Simulation summary

crystal, space group, case, method, remark, result
HfAl2O5 in non-crystalline form, -, one H2 molecule, transition-state theory on PBE0-D3(BJ) on r2SCAN+rVV10 geometries, "not checked against measurements; a learned potential made the glass; for the intact gas, which may also react with the glass; may be too low, as a cell with no path isn't counted; uncertain by an order of magnitude or more; a real film may be far more permeable; in some cells one of the path's saddles is unconfirmed, so the barrier may be too low", "log10 P (P in mol m⁻¹ s⁻¹ Pa⁻¹, dilute gas, 25 °C, median of 4 cells) -41.6; log10 P (P in mol m⁻¹ s⁻¹ Pa⁻¹, dilute gas, 200 °C, median of 4 cells) -31.2; log10 P (P in mol m⁻¹ s⁻¹ Pa⁻¹, dilute gas, 400 °C, median of 4 cells) -26.0"
bixbyite indium(III) oxide, Ia-3, "complex formed by interstitial fluorine and a zirconium atom occupying an indium lattice site, lowest-energy configuration for each charge state", HSE06, not checked against measurements, "defect relaxation volume for q = 0 5.4 Å^3; (dE_f/dε_∥)_min over orientations, (001) biaxial strain, tension positive, q = 0 -63 meV/%; maximum dE_f/dε over defect orientations for biaxial tensile strain in the (001) plane, charge state 0 -54 meV/%; strain derivative of the defect formation energy for uniaxial stress along [110] (tensile strain positive), charge state 0, minimum over defect orientations -41 meV/%; strain derivative of the defect formation energy for uniaxial stress along [110] (tensile strain positive), charge state 0, maximum over defect orientations 2 meV/%"
dimolybdenum carbide (Mo2C), Pbcn, "tin diffusion by exchange with a vacancy, replacing molybdenum, paired with a molybdenum vacancy, with a < c < b", r²SCAN, not checked against measurements; activation energies built on it missed their lab check, "activation energy for migration in three dimensions 3.89 eV; peak energy of the highest impurity–vacancy exchange step, measured from the most strongly bound impurity–vacancy pair 2.27 eV"
amorphous Ga-Zn mixed oxide with a molar Ga-to-Zn ratio of 2:1, -, "Ga atom (bonded to 4 O; to 5 O without the defect; 2.16 Å from the defect) at an O vacancy (charge 0; the missing O was bonded to 3 Ga; nearest metals Ga at 1.4 Å, Ga at 2.2 Å, Ga at 2.8 Å, Zn at 3.3 Å and Ga at 3.3 Å)", r²SCAN, not checked against measurements; a learned potential made the glass; with the core hole its sign may differ, "ΔE_B(Ga 1s, initial state) with respect to the pristine-film Ga average 0.37 eV; initial-state ΔBE(Ga 1s) vs. the same atom without the defect 0.34 eV"
amorphous In-Ga mixed oxide with a molar In-to-Ga ratio of 1:1, -, hydroxyl's O at an O vacancy holding two H (charge +2), r2SCAN ΔSCF, "a learned potential made the glass; without the cell's charged background, about 0.2 eV higher per unit of positive charge; some sites aren't minima in HSE06", "avg. ΔBE(O 1s) (8 sites, vs. mean O BE of the defect-free film) 1.48 eV; O 1s BE shift vs. the defect-free film's O mean (lowest of 8 sites) 1.18 eV; O 1s chemical shift with respect to the average O 1s binding energy in the defect-free film, highest of 8 sites 1.67 eV"
the reactant complex of the gas-phase ligand exchange NbH2F3 + BH3 → NbH3F2 + BH2F, -, singlet, ωB97X-D3(BJ), -, S − S(separated reactants) at 298 K and 1 bar -158.4 J/(mol K); Nb···B separation in the additional bonding contact between the reactants 2.23 Å; Nb-B Mayer bond order (extra bond between the reactants) 0.65; Nb···H separation in the additional bonding contact between the reactants 2.02 Å; Nb-H Mayer bond order (extra bond between the reactants) 0.27; H···B separation in the additional bonding contact between the reactants 1.26 Å
w-aluminum nitride, -, "gold atom occupying an aluminum lattice site, charge +2, spin 1, about C3v symmetry, nucleus: N with 4 Al at 1.91 to 2.13 Å, 3.03 Å from the atom with the most spin", PBEsol on HSE06 geometries, -, isotropic hyperfine parameter A_iso of ¹⁴N -0.10 MHz; ¹⁴N dipolar HFCC A_dip (A∥ = A_iso + 2A_dip) -0.15 MHz; ¹⁴N NQCC 2.31 MHz; spin density integrated over the atom's Voronoi cell 0.015 electrons
B1 lead(II) sulfide, -, "arsenic atom occupying a sulfur lattice site, under the most favourable growth conditions for the dopant, Δμ_As = 0 eV and Δμ_S = -1.17 eV relative to the elemental phases", r2SCAN+rVV10 with HSE06 band edges, not checked against measurements, E_form at the VBM (q = +1) 1.31 eV; E_form at the VBM (q = -1) 0.64 eV; formation energy with the Fermi level at midgap 0.24 eV
Si–H bond-breaking reaction of the model silicon cluster Si(SiH3)3-H with water in the aqueous phase, -, "direct reaction in pure water with 2 more waters included explicitly, no intermediate adduct", ωB97M-V/C-PCM//B3LYP-D4, this method missed its lab check, Gibbs free energy of the reactant complex relative to the separated reactants at 25 °C 32.2 kJ mol⁻¹; ΔG(separated reactants → TS) at 25 °C for Si–H rupture accompanied by Si–O formation and 3 H transfers 164.1 kJ mol⁻¹; ΔG of the product complex vs. separated reactants (25 °C) -19.8 kJ mol⁻¹
rhombohedral bismuth(III) selenide, -, interstitial copper, HSE06, -, "shortest Cu–Se bond length, q = +1 2.40 Å"
the reaction Co(CH2CHCH2)(CO)3* → Co(CH2CHCH2)(CO)2* + CO* on Si-terminated CoSi2(111) precovered with 16.1 Si per nm², -, 1.49 nm² cell, optB88-vdW//rev-vdW-DF2, "the same calculation in rev-vdW-DF2 missed its lab check on clean surfaces' barriers; the barrier may be too high, as the path starts above the reactants' lowest state; only an estimate, as no saddle converged; it binds differently on the clean surface", "E_TS(covered) − E_TS(clean), both relative to the gas phase 0.05 eV"
CH3N(CH3)CH2CHN(CH3)CH3* dissociation to CH3N(CH3)CHCH2* + N(CH3)2* on NiAl(100)-Al, -, -, r2SCAN+rVV10//rev-vdW-DF2, not checked against measurements, Δ_rE for separately adsorbed species -1.54 eV
F⁻ attack on a GaCl2(H2O)-OGa(OH)2(H2O) cluster representing Ga2O3 with Ga–O bond rupture in aqueous medium, -, "3 extra explicit H2O, [etchant] = 1 M, incoming ligand coordinates to the metal first", PBE0-D3(BJ)/SMD//B3LYP-D4, "this method missed its lab check; includes the metal's uptake of water; the metal may hold too few waters; forms with a further bridge, which can be much lower, were left out", "Gibbs free energy of the reactant complex relative to the separated reactants at 25 °C -7.1 kJ mol⁻¹; Gibbs free energy change at 25 °C from the separated reactants to transition state 1 (Ga-F bond-forming step) 15.3 kJ mol⁻¹; ΔG(separated reactants → intermediate) at 25 °C, with the bond still intact and a new ligand other than water on the metal -20.6 kJ mol⁻¹; free energy of the second transition state (Ga–O bond breaking) relative to the isolated reactants at 25 °C 10.1 kJ mol⁻¹; ΔG of the product complex vs. separated reactants (25 °C) -10.8 kJ mol⁻¹"
beta-silicon nitride, -, "complex formed by a hafnium atom occupying a silicon lattice site and a carbon atom occupying a silicon lattice site, q = +1, S = 1/2, approximately C1 symmetry", PBEsol on HSE06 geometries, -, sum of C atomic spin populations 0.00 electrons; sum of Hf atomic spin populations 0.00 electrons; sum of N atomic spin populations 0.97 electrons; sum of Si atomic spin populations 0.03 electrons
reaction Ru(EtCp)(dmpd)* + H* → Ru(dmpd)* + EtCpH* on Ru(10-11), -, "EtCpH: 1-ethylcyclopentadiene, dmpd: 2,4-dimethylpentadienyl", optB88-vdW//rev-vdW-DF2, this method puts whole depositions too far uphill, Δ_rE for separately adsorbed species -2.68 eV
Ni(CO)4* → Ni(CO)3* + CO* on NiSi2(111) with Si termination and a CH3 precoverage of 5.2 per nm², -, in-plane cell area 1.15 nm², rev-vdW-DF2, -, "r(Ni···C) of the scissile bond in the transition structure 2.37 Å; abs(ν_imag) at the TS, rigid slab 105 cm⁻¹; Bader charge on the adsorbate in the transition state (net) -1.83 e; ZPE correction to E_a,fwd -0.05 eV"
isolated Fe adatom at the B-type step (triangular microfacet) on Hf(0001), -, -, RPBE, "the adatom is metastable, as it's lower once it enters or rearranges the surface; functionals disagree on its spin", E(step foot) − E(terrace) -0.694 eV
zinc-blende GaAs, F-43m, "Mg on Ga's site next to a vacancy of As, charge +1, spin 1/2, about C3v symmetry, nucleus: As with 4 Ga at 2.43 to 2.49 Å, 2.43 Å from the atom with the most spin, mean of 3 alike", r2SCAN on HSE06 geometries, this charge is never the stable one; not fully relaxed, ⁷⁵As nuclear quadrupole coupling constant 35.9 MHz; spin density integrated over the atom's Voronoi cell 0.017 electrons
"hydroxylated monoclinic ZrO2(001), with 7.5 bridging OH per nm²", -, "N atom (in C12H29N3Ta; bonded to 2 C and Ta) of the adsorbed product of the step O-H* + Ta(NtBu)(NEt2)3 → O-Ta(NtBu)(NEt2)2* + HNEt2, coverage 0.93 per nm²", PBEsol ΔSCF on r2SCAN+rVV10 geometries, "its lab check passed, but had no case like this; the product may have lower forms", "N 1s BE (vs. E_vac of the adsorbate-free surface, one-point calibration to experiment) 402.59 eV"
"(100)-oriented Si0.5Ge0.5 with every surface dimer passivated as Si–OH and Ge–H, on alternate sides of the dimer row", -, "etch step (*GeH)(*Si)2Si(OH) + HF(g) + H2O(g) → (*GeH)(*Si)SiF(OH) + *SiH + H2O(g) (HF breaking the Si-Si back bond, with H2O as the proton's relay), scission of the 2.35 Å bond at the Si center initially coordinated by one O (1.66 Å), two Si (2.35, 2.36 Å) and one Ge (2.47 Å), 1.22 nm² cell", r2SCAN+rVV10, not checked against measurements; one random arrangement of the alloy; other bonds change too, "ΔE (separated reactants → separated products) -0.83 eV; reaction energy ΔE_r (free reactants to adsorbed products, desorption excluded) -1.31 eV"
ZrO2 with the monoclinic P21/c structure and dual cation substitution by Si (3.12%) and Sn (3.12%), -, "σ = 0, single SQS configuration, Zr30SiSnO64", r2SCAN+rVV10, -, β angle 99.6 °; V per cation 35.17 Å^3
V_O + F near the interface of a-HfO2 on a-InGa3Zn2O8, -, "0.7 Å deep in a-InGa3Zn2O8, measured from interface 1", HSE06, one site in one model; a nearby site is lower; a lower state of another sort isn't counted; a lower structure may be missing; not checked against measurements, "E_b(F) referenced to F interstitial 5.4 Å inside a-InGa3Zn2O8, bound > 0, E_F = E_V of a-InGa3Zn2O8 1.18 eV; binding energy of F relative to interstitial F at 5.4 Å into the amorphous InGa3Zn2O8, positive for bound, E_F at the a-InGa3Zn2O8 midgap 1.18 eV"
"amorphous Si2N2O terminated with 1.7 NH2, 3.4 OH and 3.4 NH per nm²", -, "surface N atom (bonded to H and Si, and to C of the adsorbate; 1.2 Å below the adsorbate-free surface's top heavy atom) beside reacted CF3COOH (inserted into a surface Si-N bond), surface coverage 0.85 nm⁻²", HSE06 ΔSCF on r2SCAN+rVV10 geometries, "its lab check passed, but had no case like this; one small patch, and a learned potential made the glass; the surface is metastable, as it has a lower form; other products may be lower", "N 1s BE (vs. E_vac of the adsorbate-free surface, one-point calibration to experiment) 403.77 eV; N 1s relative binding energy (substrate line set to zero) 1.51 eV"
"Si(111), with one H on each top Si atom", -, "etch step (*Si)GeBr3 + H(g) → *Si• + GeHBr3(g) (H• breaking the last Ge-Si back bond, from the Ge side), 1.15 nm² cell", HSE06-D3(BJ)//r2SCAN+rVV10, this method missed its lab check on barriers; its electronic state is in doubt; semilocal DFT tends to lower or remove radicals' barriers, reverse activation energy from the adsorbed products 1.04 eV